formula, functional, remark, log10(kd/s⁻¹) for desorption at 200 °C, log10(kd/s⁻¹) for desorption at 300 °C, log10(kd/s⁻¹) for desorption at 400 °C
CH3CN adsorbed on the Co/Si-terminated CoSi(100) surface, detailed balance with unit sticking on RPBE//rev-vdW-DF2, the same calculation in rev-vdW-DF2 missed its lab check on binding energies, 11.0, 11.9, 12.5
SiCl2I2* on Si-terminated C54-TiSi2(111), detailed balance with unit sticking on optB88-vdW//rev-vdW-DF2, the same calculation in rev-vdW-DF2 missed its lab check on binding energies, 10.5, 11.6, 12.3
SiH4 on Si-terminated Mo5Si3(110), detailed balance with unit sticking on rev-vdW-DF2, "this method missed its lab check on binding energies; some starts fell apart, so it may be short-lived", 4.3, 6.2, 7.6
NH3 on Si-terminated NiSi2(111), detailed balance with unit sticking on RPBE//rev-vdW-DF2, the same calculation in rev-vdW-DF2 missed its lab check on binding energies, 12.3, 12.8, 13.1
CH3C(CH3)NH/Mo(110), detailed balance with unit sticking on optB88-vdW//rev-vdW-DF2, the same calculation in rev-vdW-DF2 missed its lab check on binding energies, -3.7, 0.1, 2.8
I adatom on Si-terminated tetragonal MoSi2(112), detailed balance with unit sticking on r2SCAN+rVV10//rev-vdW-DF2, the same calculation in rev-vdW-DF2 missed its lab check on binding energies, -15.4, -10.2, -6.7
Ni(CH2CHCH2)2 adsorbed on Ni-terminated δ-Ni2Si(100) (axes b < a < c), detailed balance with unit sticking on r2SCAN+rVV10//rev-vdW-DF2, the same calculation in rev-vdW-DF2 missed its lab check on binding energies, -15.7, -9.8, -5.7
Ru(C2H5)Cp(CO)2 adsorbed on Ru(0001), detailed balance with unit sticking on r2SCAN+rVV10//rev-vdW-DF2, the same calculation in rev-vdW-DF2 missed its lab check on binding energies, -15.6, -9.5, -5.2
C2H4 adsorbed on Cu(111), detailed balance with unit sticking on rev-vdW-DF2, this method missed its lab check on binding energies, 11.6, 12.2, 12.6
F adatom on Ir(111), detailed balance with unit sticking on rev-vdW-DF2, this method missed its lab check on binding energies, -23.9, -17.3, -12.6
cyclo-C(CH2CH3)CH2CH2CH2CH adsorbed on the Al/Ni-terminated NiAl(110) surface, detailed balance with unit sticking on optB88-vdW//rev-vdW-DF2, the same calculation in rev-vdW-DF2 missed its lab check on binding energies, 8.6, 10.0, 10.9
CH3CH(CH3)NCH2 adsorbed on Al/Co-terminated CoAl(110), detailed balance with unit sticking on rev-vdW-DF2, this method missed its lab check on binding energies, -3.8, 0.1, 2.8